[r²SCAN+rVV10] Fe2Cl7 (space group P-31m): calculated density = 2.48 g/cm^3, energy relative to the most stable decomposition products = 157 meV per atom, cohesive energy of the solid = 3.01 eV/atom